First-principles data

FePdSn3Pb (C2) was studied in PBE (remark: doubtful: it includes the strain energy of another functional's geometry), where its mixing energy relative to FePdPb4 and FePdSn4 in the I422 structure equals 17.20 meV atom⁻¹. FePdSn2Pb2 (C2) was studied in PBE (remark: doubtful: it includes the strain energy of another functional's geometry), where its mixing energy relative to FePdPb4 and FePdSn4 in the I422 structure equals 21.83 meV atom⁻¹.